Computed values

Formula & Functional & Remark & Result \\
\hline
the reaction BH2OH* → BHOH* + H* on Mo(321) & harmonic transition-state theory on RPBE//rev-vdW-DF2 & - & 200 °C forward rate constant, log10(k/s⁻¹) 12.3; 300 °C forward rate constant, log10(k/s⁻¹) 12.5; 400 °C forward rate constant, log10(k/s⁻¹) 12.7; log10 of the site-normalized backward rate constant in s⁻¹ at unit coverages, 300 °C 5.8; log₁₀ of the surface reaction probability per collision from the gas phase at 300 °C 0.0 \\
the reaction MoCl5* + H* → MoCl4* + HCl* on Si-terminated hexagonal MoSi2(10-11) & harmonic transition-state theory on rev-vdW-DF2 & this method missed its lab check on barriers; the surface itself rearranges; the saddle is only one stage's, and another may be higher; DFT didn't follow the whole path & log10 of the forward rate coefficient in s⁻¹ per surface site at 200 °C, for unit coverages of the reactants -1.5; log10 of the forward rate coefficient in s⁻¹ per surface site at 300 °C, for unit coverages of the reactants 1.3; log10 of the forward rate coefficient in s⁻¹ per surface site at 400 °C, for unit coverages of the reactants 3.3; log10 of the site-normalized backward rate constant in s⁻¹ at unit coverages, 300 °C 6.7 \\